Q: What does r2SCAN give for ordered CaPt2Sn0.5Ge1.5 (P-4m2, tetragonal)?
A: The mean Bader effective charge QB of Ca is 1.46 e, the mean Bader effective charge QB of Pt is -1.12 e, the mean Bader effective charge QB of Sn is 0.66 e and the mean Bader effective charge QB of Ge is 0.30 e.

Q: What does r2SCAN give for Ca5AuSi2 (I4/mcm, tetragonal)?
A: The mean Bader effective charge QB of Ca is 1.29 e, the mean Bader effective charge QB of Au is -2.58 e and the mean Bader effective charge QB of Si is -1.93 e.

Task: estimate the r2SCAN result for CaScCu2Ga2 (P-3m1).
Answer: mean Bader effective charge QB of Ca 1.42 e, mean Bader effective charge QB of Sc 1.52 e, mean Bader effective charge QB of Cu -0.79 e and mean Bader effective charge QB of Ga -0.68 e

Q: What does r2SCAN give for KNa3In9 (Cmce, orthorhombic)?
A: The mean Bader effective charge QB of K is 0.75 e, the mean Bader effective charge QB of Na is 0.81 e and the mean Bader effective charge QB of In is -0.35 e.

Q: What does r²SCAN+rVV10 give for YIn2SnSe4 (P2/m, monoclinic)?
A: The mean Bader effective charge QB of Y is 1.92 e, the mean Bader effective charge QB of In is 0.76 e, the mean Bader effective charge QB of Sn is 0.90 e and the mean Bader effective charge QB of Se is -1.09 e.

Q: What does r²SCAN+rVV10 give for FrSnP (P6_3mc, hexagonal)?
A: The mean Bader effective charge QB of Fr is 0.69 e, the mean Bader effective charge QB of Sn is 0.40 e and the mean Bader effective charge QB of P is -1.09 e.

Task: estimate the r²SCAN+rVV10 result for Ca2SnSe3 (Immm).
Answer: mean Bader effective charge QB of Ca 1.50 e, mean Bader effective charge QB of Sn 0.95 e and mean Bader effective charge QB of Se -1.31 e

Q: What does r²SCAN+U give for Fr2PuI6 (Fm-3m)?
A: The mean Bader effective charge QB of Fr is 0.86 e, the mean Bader effective charge QB of Pu is 1.86 e and the mean Bader effective charge QB of I is -0.60 e.

Q: What does r2SCAN give for Li2Ba6Pb3(P4O13)2(P2O7)2 (P-1, triclinic)?
A: The mean Bader effective charge QB of Li is 0.91 e, the mean Bader effective charge QB of Ba is 1.71 e, the mean Bader effective charge QB of Pb is 1.54 e, the mean Bader effective charge QB of P is 3.86 e and the mean Bader effective charge QB of O is -1.57 e.

Q: What does r²SCAN+rVV10 give for C14H10IN (Cc, monoclinic)?
A: The mean Bader effective charge QB of C is 0.04 e, the mean Bader effective charge QB of H is 0.06 e, the mean Bader effective charge QB of N is -1.34 e and the mean Bader effective charge QB of I is 0.21 e.

Q: What does r²SCAN+rVV10 give for SbXeF7 (P21/c)?
A: The mean Bader effective charge QB of Sb is 3.39 e, the mean Bader effective charge QB of Xe is 1.32 e and the mean Bader effective charge QB of F is -0.67 e.

Q: What does r2SCAN give for AcBS3 (Pna2_1, orthorhombic)?
A: The mean Bader effective charge QB of Ac is 2.14 e, the mean Bader effective charge QB of B is 1.76 e and the mean Bader effective charge QB of S is -1.30 e.

Q: What does r2SCAN give for Ba2Zr2O5 (P4/mmm, tetragonal)?
A: The mean Bader effective charge QB of Ba is 1.42 e, the mean Bader effective charge QB of Zr is 2.10 e and the mean Bader effective charge QB of O is -1.41 e.

Q: What does r2SCAN give for CaPt6CuB2 (P6/mmm, hexagonal)?
A: The mean Bader effective charge QB of Ca is 1.42 e, the mean Bader effective charge QB of Pt is -0.44 e, the mean Bader effective charge QB of Cu is 0.29 e and the mean Bader effective charge QB of B is 0.46 e.

Q: What does r2SCAN give for YAg4Si2 (Cmmm, orthorhombic)?
A: The mean Bader effective charge QB of Y is 1.74 e, the mean Bader effective charge QB of Ag is -0.22 e and the mean Bader effective charge QB of Si is -0.42 e.

Q: What does r2SCAN give for Ti2Mo5 (R-3m, rhombohedral)?
A: The mean Bader effective charge QB of Ti is 1.15 e and the mean Bader effective charge QB of Mo is -0.46 e.

Task: estimate the r2SCAN result for BiPtTeO6 (P-31c, trigonal).
Answer: mean Bader effective charge QB of Bi 2.01 e, mean Bader effective charge QB of Pt 1.52 e, mean Bader effective charge QB of Te 3.01 e and mean Bader effective charge QB of O -1.09 e

Q: What does r2SCAN give for zinc-blende Ge0.5Si0.5 (F-43m, cubic)?
A: The mean Bader effective charge QB of Ge is -0.35 e and the mean Bader effective charge QB of Si is 0.35 e.

Q: What does r²SCAN+rVV10 give for Ba8Pt3Cu (R-3m, rhombohedral)?
A: The mean Bader effective charge QB of Ba is 0.84 e, the mean Bader effective charge QB of Pt is -1.79 e and the mean Bader effective charge QB of Cu is -1.35 e.

Q: What does r2SCAN give for Y3Co2Ni (P4/mmm)?
A: The mean Bader effective charge QB of Y is 1.45 e, the mean Bader effective charge QB of Co is -1.44 e and the mean Bader effective charge QB of Ni is -1.46 e.

Task: estimate the r²SCAN+rVV10 result for K2ZrSnTe4 (P2/m, monoclinic).
Answer: mean Bader effective charge QB of K 0.78 e, mean Bader effective charge QB of Zr 1.81 e, mean Bader effective charge QB of Sn 0.78 e and mean Bader effective charge QB of Te -1.04 e

Task: estimate the r2SCAN result for LaAg4In8 (I4/mmm, tetragonal).
Answer: mean Bader effective charge QB of La 1.40 e, mean Bader effective charge QB of Ag -0.35 e and mean Bader effective charge QB of In 0.00 e

Task: estimate the r2SCAN result for Zr2PtZn (P4/mmm, tetragonal).
Answer: mean Bader effective charge QB of Zr 1.41 e, mean Bader effective charge QB of Pt -1.86 e and mean Bader effective charge QB of Zn -0.95 e

Task: estimate the r²SCAN+rVV10 result for LaYGeCl2 (P3m1, trigonal).
Answer: mean Bader effective charge QB of La 1.70 e, mean Bader effective charge QB of Y 1.86 e, mean Bader effective charge QB of Ge -1.97 e and mean Bader effective charge QB of Cl -0.80 e